Calculated properties

At the the RPA on the volume (on r2SCAN's orbitals) level, CsK(OH)2 (space group I4/mcm) shows a V_RPA of 16.61 Å³/atom.